DFT results

Compound & Symmetry & System & Functional & Remark & Result \\
\hline
2H-MoS2 & P63/mmc & Cl on S's site & DD-RSH-CAM & - & distance from the Cl atom to its nearest neighbour, Mo (charge 0) 2.45 Å; displacement of the Cl atom from the lattice site (charge 0) 0.22 Å; distance from the Cl atom to its nearest neighbour, Mo (charge -1) 2.50 Å; displacement of the Cl atom from the lattice site (charge -1) 0.24 Å \\
beta-MoSi$_2$ & - & silicon-site chlorine & HSE06 & this charge state isn't settled & distance from the Cl atom to its nearest neighbour, Mo (charge +1) 2.38 Å; displacement of the Cl atom from the lattice site (charge +1) 0.33 Å; distance from the Cl atom to its nearest neighbour, Mo (charge -1) 2.42 Å; displacement of the Cl atom from the lattice site (charge -1) 0.34 Å; distance from the Cl atom to its nearest neighbour, Mo (charge -3) 2.35 Å; displacement of the Cl atom from the lattice site (charge -3) 0.34 Å \\
Cl substituting for Se in free-standing monolayer 2H-MoSe$_2$ & - & - & HSE06 & such sites, shapes and spins missed their lab check & distance from the Cl atom to its nearest neighbour, Mo (charge -1) 2.55 Å; Bader charge of the Cl atom (charge -1) -0.60 e \\